Calculated properties

Q: What does r2SCAN+U give for the (011̄2) FeIn(BO₃)₂ surface (R3̄, #148) (top layer a half layer of O, then a half layer of B₂O₂, a half layer of O and FeIn)?
A: The site-projected magnetic moment of the outermost Fe atoms is 3.90 μB.

Task: estimate the r2SCAN+rVV10 result for the (011̄) C₂₄H₂₄Cl₆Cu₂N₄O₈ surface (P1̄, #2) (top layer Cl, then HCl, Cl, a half layer of C₂H₂, CH₂ and H).
Answer: site-projected magnetic moment of the outermost Cu atoms 0.67 μB

Task: estimate the r2SCAN+U result for the (001) surface of BiNiO(AsO₄) (P1̄, #2) (top layer a half layer of BiO, then a half layer of BiO and O).
Answer: site-projected magnetic moment of the outermost Ni atoms 1.68 μB

Q: What does r2SCAN give for the (001) EuAuIn₂ surface (Cmcm, #63) (top layer In, then EuAu)?
A: The site-projected magnetic moment of the outermost Eu atoms is 6.91 μB.